Q: What does PET-MAD-S 1.6 (machine-learned potential) give for monoclinic YScN2 [C2/m]?
A: The bulk modulus is 161 GPa.

Q: What does HSE give for sulfur incorporated on the phosphorus sublattice (S_{P}) (site 1 of 3) in trigonal Al2B6N5P3 [P3m1] (dopant: S, 16.7%) (remark: doubtful: the moment doesn't fit the electron count, so bands are partly filled on this k-mesh)?
A: The computed occupied-unoccupied gap is 0.000 eV, the net spin magnetisation per cell is 0.625 Bohr magnetons and the max. atomic spin moment ms is 0.058 Bohr magnetons.

Q: What does OFR2 give for antimony incorporated on the germanium sublattice (Sb_{Ge}) (site 2 of 5) in triclinic Sn2Ge5 [P-1] (sublattice concentration 1/20)?
A: The density of states N(E) averaged over approximately EF ± 0.4 eV is 0.169 states/eV per atom.

Task: estimate the r2SCAN+rVV10+SOC result for a neutral lead monovacancy (V_{Pb}) in monoclinic PbCdSn2Te4 [P2/m] (32-atom supercell, elemental reference states) (remark: doubtful: it includes the strain energy of another functional's geometry).
Answer: E_f 1.2 eV

Q: What does r2SCAN+rVV10 give for aluminum incorporated on the silicon sublattice (Al_{Si}) in a sheet of SiP (sublattice concentration 1/32) (remark: doubtful)?
A: The VBM depth below vacuum is 6.1 eV.

Q: What does SevenNet-0 (machine-learned potential) give for tetragonal CaScTiPt2 [I-4m2]?
A: The heat of formation is -0.9 eV/atom.

Task: estimate the GGA-PBEsol result for YSc2Al2N5 [C2/m] (remark: doubtful).
Answer: electron effective mass m* 0.36 m0

Task: estimate the AM05 result for the (010) surface of CdZn3Te4 [Cm] (10.9 Å film).
Answer: electron affinity 3.4 eV

Task: estimate the HSE06+D3(BJ) result for antimony incorporated on the selenium sublattice (Sb_{Se}) (site 2 of 3) in triclinic ordered ReS0.5Se1.5 [P-1] (sublattice concentration 1/18).
Answer: computed widest band gap in the vicinity of the Fermi level 0.799 eV and computed occupied-unoccupied gap 0.000 eV

Q: What does PET-OMat-S (machine-learned potential) give for the (010) surface of monoclinic Sc2RuGeSi [C2/m] (4.0 Å thick film)?
A: The surface energy is 1.7 J/m^2.

Q: What does r2SCAN+rVV10 give for trigonal Rh5Co [P-3m1]?
A: The density of states N(E) averaged over approximately EF ± 0.2 eV is 1.190 states/eV per atom, the spin polarization near the Fermi level is -12.73 % and the max. atomic spin moment ms is 2.168 Bohr magnetons.

Task: estimate the LDA result for a neutral germanium monovacancy (V_{Ge}) (site 11 of 12) in trigonal ordered Sn0.0625Ge0.75Si0.1875 [P3m1] (64-atom supercell, elemental reference states) (remark: doubtful).
Answer: E_f 2.4 eV

Q: What does GGA-PBEsol give for the (110) surface of tetragonal Rh5NiAl4 [P4/mmm] (8.4 Å thick film)?
A: The computed band gap is 0.0 eV.

Task: estimate the r²SCAN result for a neutral Hf vacancy (12-fold site) in Hf3PTe3 [P21/m] (28-atom cell, from the pure elements).
Answer: E_f 2.8 eV

Q: What does r²SCAN give for rhombohedral Ir2CoZn [R3m]?
A: The mean atomic volume is 13 Å³ per atom.

Task: estimate the GGA-PBEsol result for iron incorporated on the titanium sublattice (Fe_{Ti}) in tetragonal Ti2Ag [I4/mmm] (sublattice concentration 1/18).
Answer: density of states N(E) averaged over approximately EF ± 0.4 eV 0.876 states/eV per atom, spin polarization near the Fermi level -1.28 %, net spin magnetisation per cell 3.167 Bohr magnetons and max. atomic spin moment ms 2.383 Bohr magnetons

Q: What does SOGGA give for the (100) surface of tetragonal LaCo2P2 [P4/nmm] (6.0 Å thick film) (remark: doubtful)?
A: The work function is 3.7 eV.

Task: estimate the OFR2 result for oxygen incorporated on the nitrogen sublattice (O_{N}) in monoclinic Hf2ZrCN2 [C2/m] (sublattice concentration 1/10) (remark: doubtful: it includes the strain energy of another functional's geometry).
Answer: substitution energy -1.2 eV

Task: estimate the r²SCAN result for tetragonal Sc4CSn2 [I4/mmm].
Answer: a 4.451 Å, c-axis lattice parameter 14.95 Å, D_calc 4.814 g/cm^3, mean nearest-neighbour (NN) spacing 2.479 Å and shortest nearest-neighbor distance 2.225 Å

Task: estimate the r2SCAN+rVV10 result for tetragonal Cs2RuO2Cl4 [I4/mmm] (remark: doubtful).
Answer: electron effective mass m* 8.45 m0

Q: What does HSE give for La2YIn3Te6 [C2/m]?
A: The shortest nearest-neighbor distance is 3.108 Å.

Q: What does HSE06+D3(BJ) give for Te substituting for I in SbSI [C2/m] (1 in 12) (remark: doubtful: it includes the strain energy of another functional's geometry)?
A: The substitution energy is 1.9 eV.

Q: What does r²SCAN give for the (001) surface of orthorhombic TiNiAl2 [Cmcm] (9.4 Å thick film)?
A: The density of states N(E) averaged over approximately EF ± 0.2 eV is 0.789 states/eV per atom.

Q: What does HSE give for gold incorporated on the mercury sublattice (Au_{Hg}) in hexagonal YHg3 [P63/mmc] (sublattice concentration 1/18)?
A: The density of states N(E) averaged over approximately EF ± 0.4 eV is 0.431 states/eV per atom.

Q: What does HSE give for monoclinic RbBS3 [P21/c]?
A: The shortest nearest-neighbor distance is 1.900 Å.

Q: What does r²SCAN give for palladium incorporated on the copper sublattice (Pd_{Cu}) in cubic Pt7Cu [Fm-3m] (sublattice concentration 1/4)?
A: The a is 7.821 Å, the average distance from the dopant site to its 12 nearest neighbors is 2.796 Å and the change in average atomic volume is 0.603 %.

Task: estimate the GGA-PBEsol result for a neutral yttrium monovacancy (V_{Y}) in tetragonal Y2Ir4GaGe3 [P-4m2] (30-atom supercell, elemental reference states).
Answer: E_f 4.4 eV

Task: estimate the BLYP result for a neutral gold antisite on the cobalt site (Au_{Co}) in rhombohedral AuCoO2 [R-3m] (28-atom supercell, elemental reference states) (remark: doubtful: it includes the strain energy of another functional's geometry).
Answer: E_f 6.3 eV

Task: estimate the r²SCAN result for hexagonal NbCrGaC [P63mc].
Answer: density of states N(E) averaged over approximately EF ± 0.2 eV 0.614 states/eV per atom, Hill shear modulus 104.1 GPa, modulus of elasticity (Hill average) 263.2 GPa, single-crystal elastic constant C11 298.7 GPa, single-crystal elastic constant C12 96.91 GPa and single-crystal elastic constant C13 150.0 GPa

Q: What does optB88-vdW give for cadmium incorporated on the antimony sublattice (Cd_{Sb}) in tetragonal Sc4BiSb2 [I-42d] (sublattice concentration 1/8) (remark: doubtful: it includes the strain energy of another functional's geometry)?
A: The substitution energy is 1.8 eV.

Task: estimate the GGA-PBEsol result for the (10-10) surface of TiFeP [P-62m] (5.1 Å film).
Answer: work function 3.6 eV

Q: What does r²SCAN give for a neutral cobalt antisite on the nickel site (Co_{Ni}) (site 3 of 3) in hexagonal CoNi7 [P-6m2] (Ni-rich limit, 24-atom supercell)?
A: The E_f is -0.4 eV.